compound; symmetry; case; functional; remark; result
InGaZnO4; P2/m; W on In's site next to interstitial F, with its cations ordered, on the In site with 6 O neighbours at a mean 2.19 Å, net spin 0 μB at charge +2 and 1 μB at charge +1, in a metastable form at charge +1; DFT-HSE06; such barriers missed their lab check, and real ones can be far lower; "classical electron capture barrier at charge +2 from the configuration coordinate diagram 0.04 eV; ΔEb for e⁻ capture (Marcus), initial charge state +2 0.04 eV; classical hole capture barrier at charge +1 from the configuration coordinate diagram 0.50 eV; non-radiative hole-capture barrier by Marcus theory, starting from charge state +1 0.40 eV"
non-crystalline In–Ga–Zn oxide with [In]:[Ga]:[Zn] = 2:1:3; -; O atom (bonded to 2 In and 2 Zn at 1.92 to 2.41 Å), defect-free, quenched sample 3; DFT-r2SCAN; "such values missed their lab check; a learned potential made the glass"; "nuclear quadrupole coupling constant C_Q of ¹⁷O -4.12 MHz; quadrupolar asymmetry 0.47"
cubic AlNi; Pm3̄m, cubic; vanadium diffusion via vacancies, on Al's site, paired with a vacancy of Al; RPBE on r²SCAN geometries; "not checked against measurements; activation energies built on it missed their lab check"; "migration barrier in all three dimensions 2.02 eV; energy of the highest solute–vacancy exchange transition state above the lowest-energy solute–vacancy pair 2.02 eV"
tetragonal N₅Ta₄; I4/m, tetragonal; N-site Fe, the lowest of the inequivalent sites; RPBE on r²SCAN geometries; not checked against measurements; heat of solution of iron (references: bulk Fe, N₂) 2.87 eV
wurtzite GaN; -; Ge-Cd pair (Ge_Ga–Cd_Ga), charge +1, spin 1/2, about C1 symmetry, nucleus: Ga with 4 N at 1.92 to 1.97 Å, 1.94 Å from the atom with the most spin; PBEsol on HSE06 geometries; -; "CQ(⁶⁹Ga) -12.6 MHz; ∫(ρ↑ − ρ↓) dV over the atom's Voronoi cell 0.000 electrons"
non-crystalline In–Ga–Zn oxide with [In]:[Ga]:[Zn] = 4:1:1; -; "H atom (neighbours Ga at 1.65 Å (which has 3 O), In at 2.09 Å (5 O); nearest O at 2.64 and 2.67 Å) at an O vacancy holding one H (charge +1; as H on metal; the missing O was bonded to 2 In, 1 Ga and 1 Zn; nearest metals Ga at 1.9 Å, In at 2.3 Å, Zn at 2.5 Å, In at 2.7 Å and In at 3.9 Å)"; HSE06 on r²SCAN geometries; "such values missed their lab check, which had only other elements; a learned potential made the glass"; "quadrupolar coupling C_Q(²H) 0.070 MHz; quadrupolar asymmetry 0.17"
α-cristobalite SiO2(101) with 4.9 single silanols per nm²; -; "band of the O-H stretch of hydrogen-bonded OH bonded to Si (the higher in wavenumber of 2 such; one mode per cell) at the reacting site before the step Ge-O-H* + HfCl4 → Ge-O-HfCl3* + HCl (earlier: GeCl4 binds at O-H and loses Cl as HCl, then H2O replaces the grafted group's Cl with OH, releasing HCl (three times)), 1.6 nm² cell"; r²SCAN+rVV10; "such values missed their lab check in r2SCAN+rVV10; rough for a hydrogen-bonded group"; anharmonic wavenumber ν̃_anh (Morse approximation) 3408 cm-1
In_Al substitutional defect at the Σ5 (310)[001] symmetric tilt GB in CuAl₂ (θ); -; one solute atom per 0.91 nm²; DFT-r2SCAN; not checked against measurements; ΔE_seg for the lowest-energy segregation site, bulk CuAl₂ substitutional reference (negative = attractive) -0.35 eV
Si dangling bond (backed by three O) with added Br near the interface of SiO2 on Si0.75Ge0.25(110) strained to Si; -; 4.3 Å into the amorphous SiO2 from interface 2; DFT-r2SCAN; "one site in one model; the site was built around H, so may be tight; a lower structure may be missing; not checked against measurements"; "binding energy with respect to atomic Br (positive = exothermic binding), q = 0 → 0 3.96 eV; Br binding energy Eb (free-atom reference, EF at the Si₀.₇₅Ge₀.₂₅ VBM, positive = bound) 3.67 eV; energy gain on capture of a neutral Br atom from vacuum (Fermi level at the centre of the Si₀.₇₅Ge₀.₂₅ gap, positive if exothermic) 3.94 eV; binding energy relative to an isolated Br atom with the Fermi level at the conduction band minimum of Si₀.₇₅Ge₀.₂₅ (positive = bound) 3.96 eV"
anatase TiO₂ supercell of 16 formula units with 1 Ti replaced by Nd and 1 H added interstitially; -; lowest arrangement found, stress-free, space group Pm; r²SCAN+rVV10; not checked against measurements; "CN_eff(Nd) 5.9; largest deviation of Nd from its ideal lattice site 0.04 Å; largest deviation of O from its ideal lattice site 0.68 Å; mean distance between hydrogen and its coordinating neighbours 0.971 Å; length of the shortest bond to any hydrogen atom 0.971 Å; CN_eff(H) 1"
gaseous Mo((CH3)3CNH)((CH3)3CN)(N(CH3)2)2(NH2NH); -; -; ωB97X-D3(BJ); -; permanent electric dipole moment (μ) 1.40 D
non-crystalline In–Ga–Zn oxide with [In]:[Ga]:[Zn] = 1:1:2; -; "H atom (neighbours Ga at 1.52 Å (which has 3 O), Zn at 2.08 Å (4 O); nearest O at 2.22 and 2.39 Å) at an O vacancy with one H 3.7 Å away (charge -1; as H on metal; the missing O was bonded to 2 Ga and 1 Zn; the metals nearest to the vacant site are Zn at 1.4 Å, In at 1.9 Å, Zn at 2.3 Å, Ga at 3.0 Å and Zn at 3.3 Å)"; HSE06 on r²SCAN geometries; "such values missed their lab check, which had only other elements; a learned potential made the glass; metals trap two of the electrons, and in HSE06 such forms are almost never as stable as charge +1"; "quadrupolar coupling C_Q(²H) 0.088 MHz; quadrupolar asymmetry 0.21"